Calculated properties

## single Fe atom on freestanding 1H-MoTe₂ monolayer with one Te vacancy in the top Te layer, adsorbed from above, 62-atom sheet supercell
HSE06+rVV10 on r2SCAN+rVV10 geometries results
highest occupied molecular orbital (HOMO) energy with respect to the vacuum on the atom's side of the sheet: -5.04 eV
LUMO energy referenced to vacuum at the atom-bearing face: -4.05 eV

## lone Nb atom on a substrate-free pristine 1T-SnS₂ single layer, adsorption minimum, periodically repeated 48-atom sheet
HSE06+rVV10 on r2SCAN+rVV10 geometries results
remark: the spin state depends on the k-mesh
highest occupied molecular orbital (HOMO) energy with respect to the vacuum on the atom's side of the sheet: -5.12 eV
LUMO energy referenced to vacuum at the atom-bearing face: -4.79 eV